Relaxed structures from a DFT study of interstitial H near the interface of SiO2 on 4H-SiC(11-20)

They can include metastable forms and reference structures, such as a clean host or a free molecule. Learned potentials proposed many of the starting structures, and made any amorphous part.

A periodic cell (C80H5O57Si106, charge +1), relaxed in r2SCAN:
248
Lattice="10.6618 0 0 0 10.0772 0 0.455 0.5969 26.1351" pbc="T T T"
C 8.099 2.144 0.503
Si 2.806 0.173 0.627
C 2.812 2.098 0.585
C 6.417 9.552 0.637
Si 8.119 0.223 0.715
Si 4.557 5.217 0.721
C 4.551 7.104 0.67
C 10.039 7.24 0.716
Si 6.33 7.67 0.71
Si 1.011 2.655 0.765
Si 6.323 2.742 0.767
C 0.935 4.551 0.765
C 6.337 4.613 0.791
Si 9.928 5.368 0.777
C 1.087 9.536 0.764
Si 1.172 7.689 0.886
Si 9.029 2.756 2.145
Si 0.13 0.192 2.232
Si 5.444 0.173 2.176
C 5.457 2.062 2.246
Si 3.687 2.69 2.188
C 3.684 4.572 2.236
C 7.268 7.127 2.232
Si 9.047 7.789 2.231
C 3.675 9.638 2.197
C 9.017 9.68 2.221
C 0.117 2.077 2.256
C 9.027 4.645 2.256
Si 1.91 5.183 2.287
Si 7.249 5.245 2.315
Si 3.713 7.734 2.262
C 1.977 7.052 2.367
C 2.793 2.077 3.736
C 8.131 2.106 3.706
C 6.357 9.635 3.724
Si 2.799 0.185 3.754
Si 8.127 0.211 3.76
Si 1.012 2.699 3.797
Si 6.348 2.7 3.782
C 1.016 4.579 3.811
C 6.346 4.589 3.803
Si 4.574 5.219 3.786
Si 9.912 5.233 3.807
C 4.609 7.117 3.776
C 9.915 7.134 3.775
Si 1.035 7.738 3.827
Si 6.376 7.751 3.778
C 1.027 9.627 3.764
Si 0.134 0.183 5.313
Si 5.463 0.182 5.29
C 0.128 2.074 5.32
C 5.463 2.075 5.307
Si 3.684 2.698 5.295
Si 9.018 2.709 5.292
C 3.687 4.588 5.314
C 9.018 4.595 5.322
Si 1.913 5.218 5.341
Si 7.243 5.223 5.336
C 1.921 7.113 5.344
C 7.253 7.119 5.308
Si 3.698 7.739 5.315
Si 9.024 7.749 5.317
C 3.688 9.628 5.29
C 9.014 9.64 5.293
Si 2.798 0.179 6.84
Si 8.128 0.184 6.841
C 2.796 2.073 6.83
C 8.127 2.078 6.829
C 4.585 7.112 6.839
C 9.915 7.118 6.847
Si 6.359 7.739 6.845
C 1.021 9.627 6.848
C 6.352 9.627 6.826
Si 1.018 2.698 6.865
Si 6.35 2.698 6.853
C 1.023 4.586 6.868
C 6.353 4.587 6.859
Si 4.579 5.217 6.857
Si 9.911 5.222 6.862
Si 1.029 7.739 6.872
C 5.46 2.071 8.386
C 10.79 2.074 8.403
Si 3.682 2.693 8.377
Si 9.015 2.698 8.384
C 3.691 4.582 8.389
C 9.023 4.586 8.388
Si 1.917 5.215 8.408
Si 7.247 5.216 8.395
C 1.92 7.111 8.398
C 7.252 7.111 8.371
Si 3.695 7.733 8.378
Si 9.026 7.738 8.387
C 3.685 9.621 8.374
C 9.015 9.626 8.376
Si 5.461 10.254 8.376
Si 10.792 10.257 8.394
C 2.789 2.063 9.903
C 8.122 2.07 9.919
Si 6.346 2.692 9.934
C 1.032 4.582 9.945
C 6.361 4.58 9.928
Si 4.586 5.209 9.931
Si 9.919 5.214 9.924
C 4.592 7.102 9.896
C 9.924 7.109 9.916
Si 1.033 7.735 9.935
Si 6.367 7.732 9.906
C 1.014 9.626 9.932
C 6.348 9.622 9.909
Si 2.792 10.248 9.918
Si 8.125 10.252 9.918
Si 1.016 2.694 9.954
Si 3.67 2.682 11.437
C 7.283 7.104 11.423
Si 3.704 7.715 11.427
Si 5.444 10.254 11.447
C 5.446 2.068 11.473
C 10.777 2.082 11.514
Si 9.007 2.692 11.461
C 3.699 4.563 11.467
C 9.038 4.58 11.455
Si 1.933 5.212 11.485
Si 7.26 5.209 11.46
C 1.93 7.105 11.463
Si 9.053 7.736 11.457
C 3.679 9.605 11.453
C 9.009 9.622 11.452
Si 10.784 10.259 11.48
C 2.739 2.036 12.918
C 4.649 7.035 12.894
Si 6.385 7.737 12.926
C 8.087 2.044 12.99
Si 6.335 2.686 13.029
C 6.381 4.568 13.014
Si 4.601 5.158 13.015
Si 9.956 5.229 12.974
C 9.959 7.111 13.001
Si 1.075 7.742 13.019
C 0.999 9.617 13.016
C 6.309 9.627 12.972
Si 2.763 10.233 12.99
Si 8.088 10.224 12.987
Si 1.021 2.723 13.07
C 1.088 4.62 13.06
Si 3.571 2.591 14.444
Si 8.976 2.723 14.439
Si 3.855 7.679 14.391
C 5.359 2.035 14.55
C 9.041 4.602 14.479
Si 7.293 5.295 14.485
C 2.076 7.202 14.547
C 7.268 7.152 14.454
Si 9.025 7.695 14.524
C 3.719 9.521 14.474
C 8.991 9.551 14.472
Si 10.703 10.205 14.527
C 10.722 2.026 14.593
C 3.733 4.494 14.62
Si 1.994 5.322 14.619
Si 5.446 10.223 14.554
H 8.495 9.926 15.376
H 2.881 2.068 15.639
O 4.767 7.26 15.72
O 0.96 5.048 15.847
O 3.071 9.482 15.809
O 6.203 9.473 15.805
O 5.501 2.669 15.869
O 6.453 5.001 15.857
Si 10.011 5.298 15.925
O 9.697 6.909 15.854
Si 6.305 7.827 15.894
O 0.566 9.447 15.883
O 8.44 2.327 15.957
O 0.333 2.419 16.005
Si 5.022 4.255 16.003
Si 1.804 8.403 15.983
Si 9.668 2.78 16.942
O 9.592 4.4 17.23
O 7.03 7.476 17.288
O 1.737 7.616 17.391
O 4.48 4.512 17.501
O 9.638 1.999 18.327
Si 7.277 7.996 18.797
O 8.704 8.762 18.948
Si 4.688 4.136 19.042
Si 1.851 7.724 18.995
O 6.007 8.949 19.152
O 3.426 7.996 19.262
O 4.188 2.645 19.353
O 6.271 4.243 19.456
H 6.994 5.896 19.483
O 0.718 8.786 19.477
O 7.303 6.749 19.821
Si 9.377 1.991 19.91
O 1.573 6.377 19.866
O 3.898 5.168 19.974
Si 4.615 8.838 19.952
Si 9.883 9.079 20.019
O 3.961 10.285 20.01
O 1.824 1.871 20.242
Si 3.419 1.644 20.348
O 7.836 2.314 20.265
O 9.777 0.547 20.46
O 10.26 3.099 20.681
Si 6.975 3.564 20.758
Si 2.599 5.577 20.835
Si 1.072 2.867 21.281
O 1.821 4.288 21.398
O 4.959 8.223 21.409
O 9.62 8.272 21.392
O 7.861 4.659 21.572
O 5.852 3.182 21.826
O 3.672 1.876 21.929
O 3.183 6.414 22.105
Si 4.577 7.132 22.523
Si 7.331 5.611 22.737
O 5.782 6.027 22.68
O 1.003 2.238 22.79
Si 5 2.185 22.752
Si 8.994 8.299 22.859
O 5.868 0.864 23.017
O 8.262 6.864 23.023
O 7.957 9.504 23.165
Si 7.175 0.617 23.937
O 8.008 2.05 23.914
O 4.446 7.893 23.938
O 10.199 8.358 23.944
O 10.023 3.756 23.994
O 4.607 2.924 24.115
Si 0.869 3.116 24.134
O 2.238 3.996 24.308
O 7.577 4.759 24.258
Si 8.691 3.243 24.756
Si 3.635 3.682 25.141
Si 3.967 8.371 25.391
Si 10.317 9.025 25.399
O 6.471 10.487 25.405
O 4.301 5.124 25.534
O 7.477 7.486 25.515
O 0.97 10.004 25.539
O 3.873 10.01 25.481
O 9.143 10.151 25.507
O 0.726 2.494 25.627
Si 7.785 5.885 25.567
H 6.052 2.931 25.702
O 9.37 5.604 25.67
O 2.474 7.768 25.699
H 1.918 5.547 26.031

A periodic cell (C80H5O57Si106, charge +1), relaxed in r2SCAN:
248
Lattice="10.6618 0 0 0 10.0772 0 0.455 0.5969 26.1351" pbc="T T T"
Si 2.791 0.114 0.644
C 2.744 2.037 0.559
C 8.158 2.041 0.653
Si 6.37 2.708 0.72
Si 4.566 5.162 0.726
C 4.549 7.053 0.674
C 10.035 7.174 0.731
Si 6.33 7.636 0.722
C 6.4 9.518 0.664
Si 8.11 0.118 0.829
Si 0.959 2.62 0.764
C 0.887 4.499 0.753
C 6.342 4.574 0.782
Si 9.862 5.308 0.755
C 1.075 9.481 0.789
Si 1.167 7.627 0.899
Si 5.431 0.141 2.181
C 5.452 2.03 2.207
Si 3.67 2.645 2.181
Si 9.022 2.699 2.233
C 3.664 4.524 2.231
C 3.665 9.593 2.211
Si 0.126 0.127 2.264
C 0.109 2.017 2.262
C 9.012 4.59 2.272
Si 1.888 5.132 2.287
Si 7.234 5.194 2.307
C 7.26 7.081 2.251
Si 3.709 7.683 2.265
Si 9.043 7.717 2.259
C 9.024 9.598 2.293
C 1.971 6.999 2.378
C 2.791 2.03 3.738
C 6.343 9.595 3.734
Si 2.795 0.138 3.769
Si 8.116 0.158 3.803
C 8.114 2.053 3.755
Si 1.014 2.651 3.804
Si 6.33 2.66 3.777
C 1.006 4.529 3.815
C 6.333 4.545 3.804
Si 4.561 5.172 3.788
Si 9.902 5.184 3.817
C 4.6 7.072 3.783
C 9.913 7.078 3.797
Si 1.03 7.686 3.84
Si 6.368 7.706 3.788
C 1.025 9.577 3.787
Si 0.125 0.139 5.331
Si 5.453 0.143 5.3
C 0.119 2.031 5.325
C 5.452 2.035 5.308
Si 3.676 2.659 5.301
Si 9.005 2.667 5.321
C 3.677 4.547 5.318
C 9.007 4.553 5.334
Si 1.904 5.175 5.347
Si 7.23 5.182 5.339
C 7.244 7.079 5.319
Si 3.69 7.697 5.323
Si 9.016 7.703 5.334
C 3.681 9.586 5.302
C 9.007 9.594 5.324
C 1.915 7.07 5.355
C 2.786 2.038 6.835
C 8.116 2.041 6.85
C 4.577 7.076 6.847
C 6.343 9.592 6.836
Si 2.79 10.22 6.85
Si 1.01 2.662 6.872
Si 6.34 2.663 6.858
C 1.014 4.549 6.874
C 6.344 4.551 6.864
Si 4.57 5.182 6.862
Si 9.902 5.185 6.871
C 9.908 7.08 6.86
Si 1.021 7.702 6.882
Si 6.351 7.704 6.854
C 1.013 9.59 6.861
Si 8.118 10.224 6.862
C 5.449 2.041 8.391
C 10.78 2.043 8.409
Si 3.672 2.664 8.383
Si 9.005 2.668 8.398
C 3.682 4.552 8.394
C 9.013 4.556 8.396
Si 1.908 5.184 8.413
Si 7.238 5.186 8.4
C 1.912 7.08 8.405
C 7.244 7.081 8.38
Si 3.687 7.702 8.385
Si 9.017 7.707 8.397
C 3.677 9.591 8.382
C 9.007 9.595 8.391
Si 5.451 10.225 8.383
Si 10.782 10.226 8.405
C 2.779 2.039 9.908
C 8.111 2.045 9.928
Si 6.336 2.668 9.94
C 1.022 4.557 9.949
C 6.352 4.555 9.933
Si 4.577 5.184 9.935
Si 9.91 5.19 9.93
C 4.584 7.078 9.902
C 9.917 7.084 9.923
Si 1.025 7.71 9.941
Si 6.358 7.708 9.913
C 1.006 9.601 9.939
C 6.338 9.598 9.915
Si 2.782 10.223 9.924
Si 8.115 10.227 9.928
Si 1.006 2.67 9.96
Si 3.66 2.664 11.442
C 7.275 7.086 11.429
Si 3.696 7.696 11.432
C 5.435 2.05 11.478
C 10.766 2.063 11.518
Si 8.996 2.674 11.466
C 3.69 4.545 11.47
C 9.029 4.562 11.459
Si 1.924 5.193 11.489
Si 7.251 5.191 11.464
C 1.923 7.086 11.465
Si 9.045 7.718 11.462
C 3.67 9.587 11.457
C 9.001 9.604 11.459
Si 5.434 10.236 11.452
Si 10.774 10.241 11.485
C 2.728 2.023 12.923
C 4.642 7.021 12.899
Si 6.377 7.725 12.932
C 8.074 2.031 12.99
Si 6.323 2.676 13.033
C 6.372 4.556 13.017
Si 4.592 5.146 13.017
Si 9.948 5.217 12.975
C 9.952 7.098 13.002
Si 1.069 7.729 13.019
C 0.991 9.605 13.018
C 6.299 9.615 12.975
Si 2.754 10.221 12.992
Si 8.077 10.211 12.991
Si 1.011 2.711 13.075
C 1.079 4.607 13.062
Si 8.962 2.718 14.434
Si 3.853 7.671 14.396
Si 3.559 2.585 14.45
C 9.033 4.597 14.477
Si 7.287 5.29 14.487
C 7.261 7.147 14.461
C 2.071 7.194 14.541
Si 9.018 7.687 14.524
C 3.713 9.512 14.472
C 8.981 9.543 14.473
Si 10.69 10.201 14.525
C 5.346 2.033 14.556
C 10.705 2.02 14.596
C 3.723 4.489 14.619
Si 1.986 5.315 14.619
Si 5.435 10.221 14.556
H 8.488 9.917 15.378
H 2.865 2.066 15.644
O 4.768 7.263 15.727
O 0.951 5.04 15.845
O 3.058 9.478 15.801
O 6.196 9.48 15.805
O 8.411 2.329 15.945
O 5.482 2.671 15.875
O 6.449 4.997 15.858
Si 10.003 5.296 15.922
O 9.694 6.907 15.852
Si 6.305 7.836 15.904
O 0.555 9.448 15.879
O 0.303 2.413 16.01
Si 5.011 4.262 16.003
Si 1.789 8.402 15.965
Si 9.632 2.786 16.935
O 9.572 4.405 17.224
O 7.046 7.531 17.299
O 1.71 7.604 17.359
O 4.468 4.565 17.488
O 9.565 2.023 18.325
Si 7.285 8.085 18.804
Si 4.694 4.244 19.041
Si 1.81 7.78 18.954
O 8.682 8.909 18.97
O 5.968 8.98 19.147
O 3.402 7.969 19.23
O 4.314 2.727 19.367
O 0.724 8.916 19.377
O 6.264 4.414 19.466
H 7.009 6.011 19.542
O 3.798 10.36 19.609
O 1.475 6.456 19.837
O 7.401 6.851 19.825
Si 4.518 8.956 19.847
Si 9.339 2.093 19.913
O 3.806 5.226 19.934
Si 9.912 9.208 19.994
Si 3.477 1.687 20.25
O 1.907 2.062 20.187
O 7.812 2.446 20.298
O 9.789 0.667 20.477
O 10.275 3.214 20.607
Si 6.947 3.71 20.777
Si 2.539 5.704 20.802
Si 1.085 3 21.2
O 1.784 4.43 21.45
O 9.787 8.394 21.376
O 4.721 8.604 21.416
O 7.821 4.791 21.584
O 3.855 1.643 21.825
O 5.77 3.332 21.803
O 3.11 6.605 22.023
O 5.735 6.323 22.285
Si 4.498 7.354 22.41
Si 5.077 2.198 22.704
O 1.052 2.317 22.7
Si 7.228 5.839 22.654
Si 9.094 8.368 22.814
O 8.269 7.015 22.874
O 6.153 1.072 23.037
O 8.098 9.586 23.163
O 4.443 7.906 23.928
Si 7.369 0.666 24.01
Si 0.902 3.237 23.996
O 10.052 3.852 23.982
O 10.255 8.338 23.955
O 8.4 1.954 24.121
O 4.516 2.831 24.068
O 7.168 5.159 24.146
O 2.248 4.016 24.355
Si 9.335 2.842 25.088
Si 3.654 3.624 25.146
Si 3.97 8.334 25.394
Si 10.326 8.958 25.426
O 6.534 10.49 25.416
O 0.501 2.52 25.522
O 4.31 5.054 25.547
Si 7.701 5.884 25.486
O 7.513 7.516 25.55
O 3.883 9.974 25.504
H 6.144 2.88 25.633
O 0.957 9.98 25.564
O 9.146 10.064 25.614
O 9.288 5.54 25.663
O 2.473 7.731 25.705
H 1.88 5.494 26.026

A periodic cell (C80H5O57Si106, charge -1), relaxed in r2SCAN:
248
Lattice="10.6618 0 0 0 10.0772 0 0.455 0.5969 26.1351" pbc="T T T"
Si 2.819 0.12 0.648
C 2.825 2.036 0.613
C 8.147 2.014 0.652
Si 4.594 5.141 0.718
Si 9.898 5.31 0.735
C 4.586 7.034 0.673
Si 6.406 7.562 0.678
C 6.443 9.465 0.658
Si 8.142 0.157 0.775
Si 1.017 2.588 0.78
Si 6.386 2.68 0.768
C 0.927 4.487 0.779
C 6.342 4.538 0.81
C 10.071 7.182 0.758
C 1.107 9.472 0.789
Si 1.192 7.626 0.902
Si 0.141 0.125 2.248
Si 5.468 0.11 2.171
Si 3.717 2.632 2.193
Si 9.032 2.672 2.174
C 3.693 4.514 2.248
C 3.694 9.574 2.216
C 0.135 2.009 2.286
C 5.474 1.995 2.263
C 9.036 4.573 2.255
Si 1.918 5.119 2.283
Si 7.258 5.176 2.283
C 7.291 7.06 2.268
Si 3.744 7.667 2.254
Si 9.065 7.713 2.252
C 9.042 9.59 2.274
C 2.003 6.989 2.386
C 6.373 9.576 3.745
Si 2.819 0.128 3.758
Si 8.144 0.152 3.778
C 2.811 2.02 3.756
C 8.147 2.045 3.762
Si 1.03 2.639 3.802
Si 6.364 2.641 3.783
C 1.029 4.52 3.824
C 6.363 4.53 3.813
Si 4.593 5.158 3.779
Si 9.921 5.169 3.793
C 4.629 7.059 3.79
C 9.939 7.066 3.803
Si 1.055 7.676 3.83
Si 6.399 7.69 3.778
C 1.048 9.567 3.787
Si 0.148 0.131 5.318
Si 5.48 0.132 5.289
C 0.141 2.022 5.341
C 5.475 2.024 5.326
Si 3.699 2.647 5.297
Si 9.028 2.656 5.306
C 3.701 4.537 5.326
C 9.032 4.543 5.334
Si 1.927 5.166 5.337
Si 7.255 5.17 5.328
C 7.27 7.067 5.329
Si 3.716 7.687 5.312
Si 9.041 7.693 5.322
C 3.705 9.576 5.307
C 9.031 9.585 5.322
C 1.94 7.061 5.361
C 2.807 2.03 6.845
Si 6.375 7.695 6.846
C 6.365 9.584 6.842
Si 2.812 10.213 6.84
Si 8.141 10.217 6.848
C 8.138 2.034 6.856
Si 1.03 2.654 6.867
Si 6.361 2.655 6.856
C 1.036 4.542 6.879
C 6.367 4.543 6.871
Si 4.593 5.174 6.854
Si 9.924 5.177 6.858
C 4.6 7.068 6.853
C 9.93 7.073 6.866
Si 1.044 7.695 6.873
C 1.035 9.583 6.864
C 5.469 2.036 8.4
C 10.799 2.038 8.417
Si 3.692 2.658 8.379
Si 9.024 2.663 8.39
C 3.702 4.547 8.399
C 9.034 4.551 8.397
Si 1.928 5.179 8.406
Si 7.258 5.181 8.393
C 1.933 7.075 8.409
C 7.264 7.076 8.386
Si 3.708 7.697 8.377
Si 9.038 7.702 8.389
C 3.696 9.586 8.386
C 9.027 9.59 8.392
Si 5.472 10.219 8.375
Si 10.802 10.221 8.395
C 2.796 2.036 9.913
C 8.129 2.043 9.933
Si 6.353 2.665 9.937
C 6.371 4.553 9.937
Si 4.595 5.181 9.929
Si 9.928 5.187 9.922
C 4.602 7.075 9.906
C 9.935 7.081 9.927
Si 1.043 7.707 9.934
Si 6.377 7.705 9.908
C 1.023 9.599 9.941
C 6.356 9.595 9.919
Si 2.8 10.221 9.918
Si 8.133 10.225 9.92
Si 1.023 2.667 9.955
C 1.04 4.554 9.952
Si 3.675 2.663 11.44
C 7.291 7.087 11.433
Si 3.712 7.696 11.428
Si 5.449 10.236 11.446
C 5.45 2.05 11.483
C 10.78 2.063 11.523
Si 9.011 2.674 11.465
C 3.706 4.545 11.472
C 9.045 4.562 11.46
Si 1.94 5.192 11.483
Si 7.267 5.191 11.46
C 1.939 7.086 11.467
Si 9.061 7.718 11.457
C 3.684 9.587 11.46
C 9.015 9.604 11.46
Si 10.789 10.24 11.478
C 2.741 2.025 12.926
C 4.656 7.024 12.9
Si 6.391 7.727 12.93
C 8.089 2.035 12.997
Si 6.337 2.679 13.033
C 6.386 4.559 13.018
Si 4.606 5.148 13.014
Si 9.962 5.218 12.97
C 9.966 7.101 13.002
Si 1.082 7.73 13.015
C 1.003 9.607 13.017
C 6.31 9.618 12.975
Si 2.765 10.222 12.989
Si 8.09 10.215 12.988
Si 1.023 2.712 13.074
C 1.093 4.609 13.06
Si 3.572 2.592 14.449
Si 8.975 2.723 14.442
Si 3.861 7.675 14.393
C 9.046 4.603 14.475
Si 7.298 5.296 14.485
C 2.082 7.195 14.539
C 7.272 7.154 14.463
Si 9.029 7.693 14.519
C 3.718 9.515 14.474
C 8.993 9.548 14.471
Si 5.44 10.228 14.549
Si 10.702 10.206 14.52
C 5.357 2.039 14.556
C 10.718 2.026 14.603
C 3.737 4.493 14.617
Si 2 5.316 14.613
H 8.501 9.919 15.377
H 2.88 2.073 15.645
O 4.778 7.27 15.722
O 0.963 5.042 15.837
O 9.706 6.916 15.846
O 3.066 9.468 15.807
O 6.201 9.495 15.799
O 5.491 2.675 15.879
O 6.463 4.997 15.856
Si 10.017 5.306 15.917
Si 6.311 7.851 15.903
O 0.567 9.455 15.872
O 8.429 2.339 15.956
O 0.315 2.416 16.02
Si 5.023 4.268 16.011
Si 1.79 8.394 15.97
Si 9.648 2.802 16.953
O 9.584 4.425 17.218
O 7.037 7.566 17.299
O 1.655 7.587 17.352
O 4.474 4.595 17.48
O 9.585 2.078 18.356
Si 7.276 8.026 18.84
Si 1.709 7.829 18.952
O 8.585 8.969 19.024
Si 4.615 4.35 19.064
O 3.266 8.157 19.199
O 5.905 8.771 19.283
O 0.606 8.961 19.304
O 4.038 2.919 19.428
O 3.983 0.451 19.52
O 6.178 4.411 19.515
H 7.088 5.928 19.518
O 7.614 6.72 19.698
O 3.789 5.467 19.849
O 1.409 6.515 19.86
Si 4.432 9.034 19.873
Si 9.329 2.164 19.951
Si 9.842 9.263 20.023
O 1.784 1.924 20.243
Si 3.388 1.723 20.267
O 7.8 2.531 20.281
O 9.725 0.719 20.494
O 10.269 3.255 20.67
Si 6.869 3.715 20.837
Si 2.499 5.739 20.79
Si 1.071 2.958 21.28
O 1.874 4.362 21.33
O 9.812 8.462 21.404
O 4.405 8.789 21.464
O 7.654 4.826 21.672
O 3.726 1.646 21.843
O 5.708 3.195 21.796
O 3.027 6.62 22.041
O 5.681 6.591 21.958
Si 4.382 7.458 22.382
Si 7.056 6.021 22.599
Si 4.981 2.108 22.735
O 1.034 2.307 22.764
O 8.258 7.044 22.756
Si 9.076 8.399 22.835
O 5.944 0.874 23.032
O 8.07 9.616 23.145
O 4.435 7.888 23.926
Si 7.247 0.656 23.984
O 8.068 2.044 24.023
O 10.236 8.326 23.964
O 4.507 2.809 24.091
O 10.029 3.712 24.085
O 6.684 5.571 24.085
Si 0.843 3.096 24.174
O 2.221 3.978 24.348
Si 8.613 3.348 24.902
Si 3.619 3.62 25.155
Si 7.721 5.605 25.383
Si 4 8.318 25.412
Si 10.322 8.951 25.439
O 6.507 10.397 25.417
O 3.893 9.958 25.509
O 0.788 2.392 25.641
O 4.278 5.046 25.567
O 9.394 5.67 25.599
O 7.593 7.385 25.59
O 1 9.914 25.567
O 9.178 10.091 25.571
H 6.087 2.818 25.732
O 2.507 7.707 25.725
H 1.92 5.471 26.047

A periodic cell (C80H5O57Si106, charge +1), relaxed in HSE06:
248
Lattice="10.6618 0 0 0 10.0772 0 0.455 0.5969 26.1351" pbc="T T T"
C 2.74 2.031 0.574
Si 2.783 0.107 0.663
C 8.156 2.039 0.676
Si 6.369 2.708 0.739
Si 4.562 5.16 0.747
C 4.543 7.05 0.689
Si 6.325 7.635 0.743
C 6.394 9.519 0.677
Si 0.957 2.62 0.78
C 0.883 4.498 0.772
C 6.339 4.574 0.8
Si 9.856 5.307 0.777
C 10.031 7.173 0.75
C 1.064 9.479 0.801
Si 8.104 0.117 0.853
Si 1.162 7.626 0.922
Si 5.427 0.137 2.194
C 5.448 2.026 2.219
Si 3.666 2.64 2.192
C 3.659 4.519 2.247
C 3.661 9.589 2.224
Si 0.123 0.123 2.28
C 0.104 2.013 2.275
Si 9.019 2.696 2.251
C 9.008 4.587 2.289
Si 1.884 5.127 2.302
Si 7.232 5.193 2.322
C 7.258 7.079 2.266
Si 3.706 7.68 2.278
Si 9.04 7.715 2.275
C 9.023 9.595 2.311
C 1.97 6.994 2.395
C 2.786 2.026 3.747
C 6.34 9.592 3.744
Si 2.791 0.134 3.779
Si 8.112 0.155 3.816
C 8.109 2.05 3.767
Si 1.01 2.647 3.814
Si 6.326 2.656 3.786
C 1.002 4.525 3.827
C 6.329 4.542 3.814
Si 4.558 5.169 3.798
Si 9.9 5.181 3.829
C 4.599 7.068 3.792
C 9.912 7.074 3.808
Si 6.365 7.704 3.799
C 1.023 9.574 3.798
Si 1.027 7.683 3.853
Si 0.121 0.136 5.338
Si 5.449 0.14 5.305
C 0.114 2.027 5.331
C 5.446 2.031 5.313
Si 3.672 2.655 5.306
Si 9.001 2.664 5.327
C 3.674 4.543 5.325
C 9.004 4.549 5.341
Si 7.228 5.179 5.345
C 7.244 7.075 5.325
Si 3.688 7.694 5.328
Si 9.014 7.7 5.34
C 3.678 9.583 5.308
C 9.004 9.59 5.331
Si 1.902 5.172 5.354
C 1.914 7.066 5.363
C 2.781 2.034 6.836
C 4.577 7.072 6.848
C 6.34 9.589 6.837
C 8.111 2.037 6.852
Si 1.006 2.658 6.874
Si 6.336 2.66 6.86
C 1.011 4.545 6.876
C 6.341 4.548 6.866
Si 4.568 5.179 6.864
Si 9.9 5.182 6.874
C 9.908 7.076 6.862
Si 1.02 7.698 6.885
Si 6.349 7.701 6.856
C 1.011 9.587 6.864
Si 2.786 10.217 6.851
Si 8.115 10.221 6.864
C 5.444 2.038 8.388
C 10.775 2.04 8.408
Si 3.669 2.661 8.38
Si 9.001 2.665 8.396
C 3.679 4.548 8.392
C 9.011 4.552 8.394
Si 1.907 5.182 8.412
Si 7.237 5.184 8.398
C 1.913 7.076 8.404
C 7.244 7.077 8.376
Si 3.686 7.699 8.382
Si 9.016 7.704 8.395
C 3.674 9.588 8.379
C 9.005 9.592 8.388
Si 5.447 10.222 8.38
Si 10.779 10.224 8.402
C 2.774 2.035 9.9
C 8.106 2.042 9.922
Si 6.332 2.665 9.932
C 1.02 4.554 9.944
C 6.35 4.552 9.926
Si 4.577 5.182 9.928
Si 9.91 5.187 9.923
C 4.585 7.075 9.895
C 9.918 7.08 9.916
Si 1.024 7.707 9.935
Si 6.358 7.705 9.905
C 1.004 9.599 9.933
C 6.336 9.595 9.907
Si 2.779 10.221 9.918
Si 8.111 10.225 9.921
Si 1.003 2.667 9.954
Si 3.656 2.662 11.431
C 9.027 4.559 11.448
C 7.277 7.083 11.416
Si 3.695 7.694 11.421
C 3.668 9.584 11.446
C 8.999 9.601 11.447
Si 5.43 10.234 11.438
C 5.43 2.047 11.466
C 10.761 2.061 11.51
Si 8.992 2.671 11.456
C 3.688 4.543 11.46
Si 1.924 5.19 11.478
Si 7.251 5.188 11.453
C 1.925 7.084 11.456
Si 9.046 7.715 11.451
Si 10.771 10.239 11.474
C 2.722 2.021 12.907
C 4.644 7.019 12.883
Si 6.377 7.724 12.914
C 8.07 2.028 12.976
Si 6.319 2.672 13.016
C 1.078 4.605 13.048
C 6.371 4.553 13.001
Si 4.592 5.144 13.003
Si 9.949 5.215 12.958
C 9.956 7.096 12.986
Si 1.071 7.728 13.006
C 0.99 9.603 13.002
C 6.296 9.614 12.957
Si 2.752 10.219 12.977
Si 8.075 10.209 12.975
Si 1.006 2.707 13.062
Si 3.559 2.587 14.428
Si 8.963 2.717 14.416
C 7.263 7.148 14.437
Si 3.856 7.674 14.377
C 5.345 2.036 14.536
C 9.033 4.596 14.457
Si 7.286 5.291 14.465
C 2.075 7.195 14.527
Si 9.02 7.684 14.502
C 3.704 9.515 14.46
C 8.98 9.54 14.454
Si 5.428 10.223 14.53
Si 10.687 10.2 14.505
C 10.706 2.02 14.587
C 3.724 4.488 14.6
Si 1.988 5.316 14.599
H 8.485 9.912 15.359
H 2.873 2.071 15.628
O 4.774 7.274 15.705
O 5.488 2.669 15.836
O 0.952 5.045 15.822
O 6.446 4.999 15.832
O 9.693 6.904 15.825
O 3.056 9.481 15.77
O 6.196 9.487 15.774
O 8.419 2.332 15.928
Si 10.006 5.298 15.895
Si 6.309 7.847 15.875
Si 1.792 8.406 15.949
O 0.555 9.445 15.854
O 0.301 2.418 15.979
Si 5.018 4.255 15.979
Si 9.639 2.796 16.913
O 9.579 4.411 17.198
O 7.062 7.554 17.262
O 1.716 7.629 17.354
O 4.487 4.545 17.468
O 9.572 2.045 18.308
Si 7.314 8.042 18.783
Si 4.692 4.281 19.031
Si 1.789 7.803 18.95
O 8.668 8.919 18.977
O 5.977 8.864 19.189
O 3.358 8.051 19.252
O 4.223 2.81 19.413
O 0.692 8.918 19.37
O 6.262 4.401 19.466
H 7.089 5.947 19.461
O 3.955 10.419 19.604
O 7.526 6.766 19.726
O 1.479 6.47 19.83
Si 9.353 2.116 19.894
O 3.85 5.343 19.874
Si 4.531 8.958 19.87
Si 9.893 9.223 19.998
O 1.901 1.956 20.233
Si 3.493 1.688 20.278
O 7.836 2.48 20.295
O 9.778 0.686 20.459
O 10.312 3.219 20.583
Si 6.947 3.719 20.783
Si 2.565 5.717 20.766
Si 1.112 2.98 21.188
O 1.868 4.389 21.361
O 9.78 8.435 21.395
O 4.682 8.617 21.445
O 7.802 4.802 21.602
O 5.776 3.319 21.804
O 3.865 1.64 21.853
O 3.11 6.585 22.023
O 5.742 6.358 22.294
Si 4.48 7.357 22.426
Si 5.085 2.204 22.725
O 1.05 2.356 22.708
Si 7.225 5.859 22.669
Si 9.093 8.385 22.831
O 8.275 7.027 22.871
O 6.164 1.091 23.078
O 8.091 9.59 23.195
O 4.411 7.893 23.946
Si 7.377 0.673 24.046
Si 0.895 3.251 24.015
O 10.048 3.858 24.014
O 10.25 8.35 23.974
O 4.517 2.851 24.079
O 8.414 1.952 24.155
O 7.164 5.187 24.161
O 2.242 4.02 24.382
Si 9.345 2.84 25.119
Si 3.651 3.625 25.164
Si 3.956 8.328 25.413
Si 10.319 8.959 25.449
O 6.542 10.499 25.449
O 0.496 2.524 25.537
Si 7.698 5.888 25.509
O 3.875 9.965 25.525
H 6.145 2.887 25.647
O 4.305 5.05 25.574
O 7.509 7.517 25.575
O 0.946 9.98 25.598
O 9.138 10.061 25.639
O 9.28 5.54 25.689
O 2.461 7.731 25.73
H 1.874 5.494 26.044
